gaseous VPhCl3, name: trichloro(phenyl)vanadium
functional: ωB97M-V//ωB97X-D3(BJ)
V 3d character of the added electron's orbital in the geometry-optimised anion: 77 %
Cl 3p character of the added electron's orbital in the geometry-optimised anion: 15 %
C 2p character of the added electron's orbital in the geometry-optimised anion: 6 %
root-mean-square radius of the excess electron's orbital at the optimized anion geometry: 1.5 Å